gaseous Ni(OH)(iPr-amd), name: (N,N'-diisopropylacetamidinato)(hydroxo)nickel
functional: ωB97M-V//ωB97X-D3(BJ)
ΔE_relax (anion, neutral geometry → anion geometry): -0.35 eV